With PBEsol, we obtain for the (1 0 0) face of BaRhB [#129] (thickness t = 9.7 Å) a surface energy of 1.1 J/m2.
With HISS, we obtain for the (10-11) surface of Fe2Sb3 [R-3c] (5.2 Å film) (remark: doubtful: it includes the strain energy of another functional's geometry) a surface energy of -0.1 J/m2.